Crystal; Space group; System; Method; Remark; Result
HfPd3Au2; Cmmm; -; PBEsol; -; "density of states within about 0.2 eV of the Fermi energy 0.339 states/eV per atom; Voigt–Reuss–Hill shear modulus 73.54 GPa; VRH Young's modulus 195.5 GPa; Poisson's ratio (Hill) 0.329; longitudinal acoustic velocity (polycrystalline average) 4.327 km/s; aggregate shear-wave velocity VS 2.185 km/s"
AgAuSn2; P4/mmm; -; LDA; -; "elastic constant C33 118.0 GPa; elastic constant C44 6.32 GPa; Poisson's ratio (Hill) 0.478; longitudinal acoustic velocity (polycrystalline average) 2.981 km/s; aggregate shear-wave velocity VS 0.616 km/s; Debye temperature derived from elastic moduli 76.66 K"
AuCaBi; F-43m; -; LDA; -; density of states within about 0.2 eV of the Fermi energy 0.133 states/eV per atom
YAuGe; P63mc; -; r²SCAN; without LO-TO splitting; highest optical phonon frequency at Γ 199 cm^-1
VSiW; I4mm; -; SevenNet-l3i5 (machine-learned potential); -; "Voigt–Reuss–Hill shear modulus 58.82 GPa; VRH Young's modulus 162.6 GPa; elastic constant C11 281.0 GPa; elastic constant C12 204.1 GPa; elastic constant C13 196.9 GPa; elastic constant C33 309.0 GPa"
TiAuAl; Immm; -; PET-OMAD-S (machine-learned potential); -; volume per atom 15.9 Å^3/atom
Fe2P-type CoNiP; -; -; PBEsol; -; volume per atom 10.4 Å^3/atom
LiGaC; F-43m; -; SCAN; -; conduction-band effective mass 0.29 m_0
Ca2SbI; R-3m; -; M11; -; computed bandgap 5.99 eV
CoAg2SnTe4; I-42m; -; HSE06; not the ground state; net magnetic moment μ 0.37 μ_B/atom
SrCaS2; R-3m; +3% biaxial strain in the (10-10) plane; AM05; -; "elastic strain energy 14.46 meV/atom; average in-plane normal stress (+ tensile, − compressive) 2.979 GPa"
tetragonal WO3; P4/ncc; (001)-plane biaxial strain: -2%; r²SCAN; doubtful; smallest first-neighbour distance of oxygen 1.734 Å
MoFe2ScN; P4/mmm; -; mBEEF; not the ground state; "density of states within about 0.2 eV of the Fermi energy 0.485 states/eV per atom; electron spin polarization in an energy window around EF -72.74 %; maximum spin magnetic moment on a single atom 2.312 μ_B"
Al4TeSe3At4; P1; -; HSE06+D3(BJ); -; enthalpy of mixing ΔH_mix from the C2/m end members AlSeAt and AlTeAt 6.041 meV/atom
ordered MgSe0.25Te0.75; P-4m2; -; r²SCAN; without LO-TO splitting; highest optical phonon frequency at Γ 296 cm^-1
Mg2CdZnS4; I-42m; -; PET-OMAD-S (machine-learned potential); -; "elastic constant C44 27.84 GPa; highest Gamma-point phonon wavenumber of the calculated cell 344.7 cm^-1; Poisson's ratio (Hill) 0.354; longitudinal acoustic velocity (polycrystalline average) 5.151 km/s; aggregate shear-wave velocity VS 2.449 km/s; Debye temperature derived from elastic moduli 292.0 K"